Calculated properties

Within PBEsol, the band of the antisymmetric Mo-Cl stretch of Cl bonded to Mo (one mode per cell) at the reacting site after the step N-MoCl4* + NH3 → N-MoCl3(NH2)* + HCl (earlier: MoCl5 binds at N-H and loses Cl as HCl; one surface proton had also moved) on (0001) surface of β-Si3N4 bearing 6.0 NH2 and 6.0 NH per square nanometer (computational cell 1.5 nm² in area) (remark: the product may have lower forms) is found to have an average interatomic distance in the bonds that stretch of 2.357 Å.
Within PBEsol at r2SCAN's lattice, the H_i-N_O associate in α-quartz germania in P3121 (charge +1, C1 symmetry, local vibrational mode: the highest of 3, mainly a stretch of N-H) is found to have a vibrational frequency in the harmonic approximation of 3065 1/cm.
Within r2SCAN+rVV10, an unsupported (001) nanosheet comprising 6 cationic layers of m-Hf0.5Zr0.5O2 (P21/c) (alternating Hf/Zr layers, coverage of 4 H2O per 27 Å² surface cell on each side) (remark: the same calculation in HSE06 missed its lab check; some molecules are loosely bound and turn easily; sensitive to the arrangement of H; the k-mesh can miss a band edge) is found to have an IE from the bulk valence band edge (lower-E_vac face) of 6.69 eV.
Within optB86b-vdW on r2SCAN geometries, vacancy-mediated gallium diffusion in platinum dialuminide in Fm-3m (substituting for Al, as a complex with a vacant Al site) (remark: the same calculation in r2SCAN missed its lab check) is found to have an activation energy of diffusion at a fixed vacancy concentration of 0.87 eV.
Within r2SCAN, a Ga atom (bonded to 5 O; 3.97 Å from the defect) at interstitial H (charge -1; as a hydroxyl; nearest metals Zn at 2.4 Å, Ga at 2.5 Å, In at 2.6 Å, Zn at 2.7 Å and Zn at 2.7 Å) in a-InGaZnO (In:Ga:Zn = 1:4:1) (remark: not checked against measurements; a learned potential made the glass; it may ionize in a larger cell; metals trap two of the electrons, and in HSE06 such forms are almost never as stable as charge +1; without the cell's charged background, about 0.2 eV higher per unit of positive charge; with the core hole its sign may differ) is found to have an initial-state chemical shift of the Ga 1s binding energy from its mean in the defect-free film of -0.05 eV and an initial-state ΔBE(Ga 1s) vs. the same atom without the defect of -0.13 eV.
Y-doped, O-deficient tetragonal Hf0.5Zr0.5O2 (P42/nmc) with Y on 12.5% of cation sites and compensating vacancies on 3.12% of O sites (lattice-matched to the polar phase's (111) plane under -2% biaxial strain, own minimum-energy orientation, cation disorder from a single Hf14Zr14Y4O62 SQS) was studied in HSE06 on r2SCAN+rVV10 geometries (remark: not checked against measurements), where its shift of the highest occupied level from its position in the polar Pca2_1 film, using anion alignment equals -0.10 eV and its conduction-band offset relative to the polar Pca21 film (anion-aligned) equals 0.21 eV.
The O_As-Ga_As associate in zinc blende gallium(III) arsenide in F-43m (charge 0, spin 1/2, about C1 symmetry, nucleus: O with 3 Ga at 1.98 to 2.03 Å, part of the defect, 3.97 Å from the atom with the most spin) was studied in HSE06, where its isotropic hyperfine parameter a for ¹⁷O equals 3.19 MHz, its ¹⁷O dipolar hyperfine coupling T (A∥ = a_iso + 2T) equals 0.26 MHz, its ¹⁷O quadrupole coupling constant equals 6.38 MHz, its asymmetry parameter of the electric-field-gradient (EFG) tensor equals 0.24, its atomic spin population (Voronoi partitioning) equals -0.002 electrons and its integrated p spin density inside the atomic PAW sphere equals -0.001 electrons.
Within r2SCAN+rVV10, the band of the antisymmetric Hf-O stretch of O bonded to C and two Hf (mixed with the symmetric Hf-O stretch of OH bonded to two Hf; one mode per cell) at the reacting site after the step O-H* + Hf(OMe)4 → O-Hf(OMe)3* + MeOH on HfO2(-111) (monoclinic, hydroxylated, terminal OH 2.3/nm², bridging OH 2.3/nm²) (computational cell 1.3 nm² in area) (remark: the product may have lower forms) is found to have an average interatomic distance in the bonds that stretch of 2.064 Å and a bond-parallel Cartesian force constant k∥ between the two bonded atoms of 11.3 eV/Å².
Within TASK, W_In near the a-HfO2/a-In3GaZn2O8 interface (z = 0.7 Å into a-In3GaZn2O8 (z = 0 at interface 2), bonding neighbors: 6 O) (remark: one site in one model; one charge is only metastable; includes a wider rearrangement of the stack; not converged with the cell's size) is found to have a (+3/+2) charge transition level above the a-In3GaZn2O8 VBM of 3.29 eV.
Within rev-vdW-DF2, an ordered monolayer of the phosphonic acid C6H7O3P (R-PO(OH)2 → RPO3* + H2, R = phenyl) on clean RuAl(110) surface (molecular coverage 3.19 nm⁻², 2 per periodic cell) (remark: this kind of calculation missed its lab check; r2SCAN+rVV10's magnetism here may be an artefact; the molecules pull a cation off the surface, and may etch it) is found to have a coating thickness t (highest atom of the surface before coating to highest atom of the monolayer, H ignored) of 6.7 Å.
the first intermediate in the aqueous cleavage of the Si-C bond of SiF3-CH3 (a cluster model of a low-k organosilicate) by F⁻ (6 further explicit waters, etchant at 1 mol/L, associative path; at this point: adduct) was studied in B3LYP-D4/C-PCM, where its length of the Si–C bond to the leaving group equals 1.856 Å.
Within HSE06+D3(BJ), an extra hydrogen atom in an interstitial position near the boundary between HfO2 (amorphous) and MoS2 (monolayer) (at a depth of 0.3 Å inside the single-layer MoS2 measured from interface 1, with 1 O bond(s) in the +1 charge state and 1 Hf bond(s) in the -1 charge state) (remark: one site in one model; one charge is only metastable; its depth differs with its charge; this method missed its lab check; includes rebonding) is found to have a ΔQ between the relaxed geometries of charge states +1 and -1 of 10.0 amu^½ Å.
Within r2SCAN, Al on Sc's site next to a vacancy of O in cubic Sc2O3 in Ia-3 (charge +2, C1 symmetry) (remark: the structure may be metastable in r2SCAN) is found to have an average distance between the defect Al atom and 3 neighboring O atoms of 1.872 Å and a net integrated spin magnetization of 0 μ_B.
An O atom (neighbours Ga at 1.86 Å (which has 4 O), Zn at 1.94 Å (4 O), In at 2.21 Å (6 O)) in underdense amorphous InGaZnO4 of density 5.24 g/cm³ (no defects, quench #5, broadening = 1 eV, energy calibrated to expt. ZnO peak) was studied in r2SCAN with half a core hole (remark: such values missed their lab check; a learned potential made the glass), where its energy of the 5th of 5 peaks in the oxygen K-edge X-ray absorption spectrum equals 543.2 eV.
the gas-phase ligand-exchange reaction Nb(CH3O)5 + AlCl3 → Nb(CH3O)4Cl + Al(CH3O)Cl2 was studied in ωB97X-D3(BJ), where its Nb-Cl bond length in the first product (bond formed by the reaction) equals 2.39 Å, its BO_Mayer(Nb–Cl) of the new bond in product 1 equals 0.84, its charge on Nb in the first product from Hirshfeld population analysis equals 0.94 e, its d(Al–O) of the new bond in the second product equals 1.67 Å, its second-product Mayer bond order for the newly created Al–O bond equals 1.25 and its Al Hirshfeld charge (product 2) equals 0.60 e.
the gas-phase dissociative ionization e⁻ + BMe3(OMe2) → BMe3⁺ + Me2O + 2 e⁻ was studied in CCSD(T)//ωB97X-D3(BJ) (remark: not checked against measurements), where its thermochemical threshold at 0 K equals 10.19 eV.